First-principles data

- amorphous InZnO_x (In/Zn = 2/1), O atom (bonded to 4 In; 3.20 Å from the defect) at an O vacancy holding one H (charge +1; as H on metal; the missing O was bonded to 2 In and 1 Zn; nearest metals Zn at 1.8 Å, In at 2.1 Å, In at 2.6 Å, In at 3.7 Å and Zn at 3.8 Å): LAK on r2SCAN geometries (remark: such values missed their lab check; a learned potential made the glass; includes a lasting rearrangement of the glass) oxygen-17 quadrupolar coupling C_Q 1.54 MHz
- wurtzite AlN (space group P63mc), Hf on Al's site next to interstitial N, in its lowest form at each charge: DD-r2SCAN (remark: not checked against measurements) trap level Et − Ev (0/2−) 4.91 eV, shift per unit pressure of the (0/-2) defect level measured from the valence band edge, ET − EV 1 meV/GPa, pressure coefficient of the depth of the (0/-2) charge transition level below the conduction band edge 43 meV/GPa
- amorphous In-Ga-Zn oxide (In:Ga:Zn = 2:1:3), Zn atom (bonded to 5 O; 3.57 Å from the defect) at an O vacancy holding two H (charge +2; as one H on metal and a hydroxyl; the missing O was bonded to 3 In and 1 Zn; nearest metals In at 2.0 Å, Zn at 2.3 Å, In at 2.4 Å, In at 2.8 Å and Zn at 2.8 Å): r²SCAN (remark: not checked against measurements; a learned potential made the glass; without the cell's charged background, about 0.2 eV higher per unit of positive charge; with the core hole its sign may differ) initial-state Zn 1s binding energy relative to the average for zinc in the defect-free film -0.39 eV, initial-state ΔBE(Zn 1s) vs. the same atom without the defect 0.14 eV
- YAG (Y3Al5O12) (space group Ia-3d), Rh on Al's site, on the 16a site with 6 O neighbours at a mean 1.92 Å: r²SCAN nearest-neighbour Rh–O distance, charge state +3 1.94 Å, off-center distance of the Rh dopant, charge state +3 0.00 Å, nearest-neighbour Rh–O distance, charge state +2 1.96 Å, off-center distance of the Rh dopant, charge state +2 0.00 Å, nearest-neighbour Rh–O distance, charge state +1 1.98 Å, off-center distance of the Rh dopant, charge state +1 0.00 Å